- PdAuSn6Sb2(100) slab in C2, 17.4 Å thick film: HSE06 hybrid DFT electronic DOS in a window of about ±0.2 eV centered on the Fermi energy 0.333 states/eV per atom